Compound & Space group & measured & Functional & Remark & Enthalpy of formation [eV/atom] \\
\hline
RuFeNiAl & F4̄3m, No. 216 & - & revPBE & doubtful: it includes the strain energy of another functional's geometry & -0.36 \\
SnGeSi & C2/m & - & LAK & doubtful: it includes the strain energy of another functional's geometry & 0.13 \\
CrRe₂O₉ & P4/mmm, No. 123 & - & WC & doubtful: it includes the strain energy of another functional's geometry & -1.61 \\
ordered Hf₀.₅Zr₀.₅O₂ & R3̄m, No. 166 & - & SevenNet-0+D3(BJ) (machine-learned potential) & - & -3.49 \\
PbTaSbO₆ & F4̄3m, No. 216 & - & PBE & - & -1.82 \\
Cd2SSe & R-3m & - & PET-OMat-S (machine-learned potential) & - & -0.49 \\
ordered GaP₀.₄As₀.₄Sb₀.₂ & I4̄m2, No. 119 & - & PBE & doubtful: it includes the strain energy of another functional's geometry & -0.29 \\
AuCuBrI & P3m1 & - & PET-MAD-S 1.6+D3(BJ) (machine-learned potential) & - & -0.18 \\
Ce₃In & Pm3̄m, No. 221 & - & LDA & - & -0.13 \\
Pb3HfTi2O9 & Pmm2 & - & PBE & - & -2.41 \\
α-SnO & - & formation enthalpy = -280.71 kJ/mol (tetragonal, 298 K) & LDA & - & -1.54 \\
ordered W₀.₅Mo₀.₅Te₂ & Cc, No. 9 & - & PET-OMat-S (machine-learned potential) & doubtful: it includes the strain energy of another functional's geometry & -0.17 \\